Simulation summary

| compound | space group | system | theory | result |
|---|---|---|---|---|
| β-silicon nitride | - | vacancy–H defect pair (V_Si–H_i), defect charge -3, Cs point symmetry | r²SCAN | hydrogen–nitrogen bond distance in the defect center 1.028 Å; H···A distance (A = nearest acceptor faced by the defect H, here N) 2.195 Å; net integrated spin magnetization 0 μB |
| cubic scandia | Ia-3 | N–H defect pair (N_O–H_i), defect charge 0, C1 point symmetry | PBEsol at r²SCAN's lattice | hydrogen–nitrogen bond distance in the defect center 1.045 Å; H···A distance (A = nearest acceptor faced by the defect H, here O) 1.892 Å |
| wurtzite aluminum nitride | P6_3mc | Zn–H defect pair (Zn_Al–H_i), q = 0, C3v | RPBE at r²SCAN's lattice | hydrogen–nitrogen bond distance in the defect center 1.020 Å |
| hexagonal gallium nitride | - | In–H defect pair (In_Ga–H_i), defect charge +1, Cs point symmetry | PBEsol at r²SCAN's lattice | hydrogen–nitrogen bond distance in the defect center 1.047 Å; H···A distance (A = nearest acceptor faced by the defect H, here N) 2.207 Å |
| h-boron nitride | - | vacancy–H defect pair (V_B–H_i), defect charge 0, Cs point symmetry, lattice constants taken from experiment | r²SCAN | hydrogen–nitrogen bond distance in the defect center 1.019 Å; H···A distance (A = nearest acceptor faced by the defect H, here N) 1.944 Å; net integrated spin magnetization 2 μB |